Computed values

We ran LAK on r2SCAN geometries on an In atom (bonded to 6 O; to 5 O without the defect; 3.16 Å from the defect) at interstitial H (charge -1; as a hydroxyl; nearest metals Ga at 2.7 Å, Zn at 2.7 Å, In at 2.8 Å, In at 3.0 Å and In at 3.2 Å) in amorphous In-Ga-Zn oxide (In:Ga:Zn = 10:1:1) (remark: such values missed their lab check, which had only other elements; a learned potential made the glass; it may ionize in a larger cell; metals trap two of the electrons, and in HSE06 such forms are almost never as stable as charge +1; includes a lasting rearrangement of the glass) and found that its indium-115 quadrupolar coupling C_Q is 222 MHz.
When an In atom (bonded to 6 O; 3.29 Å from the defect) at interstitial H (charge -1; as H on metal; nearest metals In at 1.8 Å, Ga at 2.1 Å, In at 2.7 Å, In at 2.9 Å and In at 3.3 Å) in amorphous In-Ga mixed oxide with a molar In-to-Ga ratio of 3:1 is calculated with HSE06 on r2SCAN geometries (remark: such values missed their lab check, which had only other elements; a learned potential made the glass; usually not the lowest form at this charge), the indium-115 quadrupolar coupling C_Q is -196 MHz.
When an In atom (bonded to 5 O at 2.07 to 2.28 Å) (the higher in coupling of 2 such) in amorphous In-Zn oxide (In:Zn = 5:1) (defect-free, quenched sample 6) is calculated with HSE06 on r2SCAN geometries (remark: such values missed their lab check, which had only other elements; a learned potential made the glass), the indium-115 quadrupolar coupling C_Q is -132 MHz.
We ran HSE06 on r2SCAN geometries on an In atom (neighbours O at 2.12, 2.18, 2.29, 2.31 and 2.63 Å; H at 1.72 Å; nearest metal In at 3.38 Å; 1.72 Å from the defect) at interstitial H (charge -1; as H on metal; nearest metals In at 1.7 Å, In at 3.1 Å, In at 3.1 Å, In at 3.2 Å and In at 3.5 Å) in glassy In2O3 (remark: such values missed their lab check, which had only other elements; a learned potential made the glass; usually not the lowest form at this charge; includes a lasting rearrangement of the glass) and found that its indium-115 quadrupolar coupling C_Q is -505 MHz and its EFG asymmetry parameter η is 0.47.